Simulation summary

elementary step MoCl₄(ads) + H(ads) → MoCl₃(ads) + HCl(ads) on the Si-terminated (110) surface of Mo₅Si₃ by harmonic transition-state theory on RPBE//rev-vdW-DF2 (remark: the barrier may be far too high, as the path may not begin at the reactant's lowest pose; the path may not begin at the reactant's pose; only an estimate, as no saddle converged; further bonds break past the saddle) → log10 of the reverse rate constant in s⁻¹ at 300 °C, per site at unit coverages -5.4
a-SiO₂ functionalized with OH at 4.1 groups/nm², Si atom (in a molecule with no bond to the surface; bonded to 2 C and 2 Cl) of intact adsorbed SiMe2Cl2, surface coverage 0.69 nm⁻² by HSE06 ΔSCF on r2SCAN+rVV10 geometries (remark: its lab check passed, but had no case like this; one small patch, and a learned potential made the glass; the surface is metastable, as it has a lower form) → Si 2p3/2 binding energy (referenced to the vacuum level of the adsorbate-free surface, calibrated to one measured line) 107.77 eV, Si 2p3/2 binding energy shift relative to the substrate peak -1.14 eV
a-Hf₂Si₂O₅N₂, reaction Si-O + H2 → Si-H + H-O of one molecule with one Si-O bond, one site selected for a low TS, d(Si–O) = 1.64 Å, neighbors: 3 O + 1 N (attacked Si), 1 Si + 2 Hf (leaving O), angles to the bond at O = 90°, 138° by r2SCAN+rVV10 (remark: this method missed its lab check on reaction energies; a learned potential made the glass; other bonds change too; the search is unsure in glasses with a metal; the attacked bond doesn't fully break) → Gibbs free energy of reaction at 25 °C with each gas at 1 bar 1.51 eV, Gibbs free energy of reaction at 400 °C with each gas at 1 bar 1.98 eV, Gibbs free energy of reaction at 900 °C with each gas at 1 bar 2.60 eV
amorphous In-Ga-Zn oxide (In:Ga:Zn = 2:3:1), O atom (of a hydroxyl; neighbours Ga at 2.03 Å (which has 6 O), Zn at 2.12 Å (5 O), In at 2.20 Å (6 O); H at 1.008 Å; 1.01 Å from the defect) at interstitial H (charge -1; as a hydroxyl; nearest metals Zn at 2.3 Å, Zn at 2.4 Å, In at 2.6 Å, Ga at 2.6 Å and Ga at 2.7 Å) by HSE06 ΔSCF on r2SCAN geometries (remark: a learned potential made the glass; metals trap two of the electrons, and in HSE06 such forms are almost never as stable as charge +1; includes a lasting rearrangement of the glass; without the cell's charged background, about 0.2 eV higher per unit of positive charge) → O 1s binding energy relative to the average for oxygen in the defect-free film 0.65 eV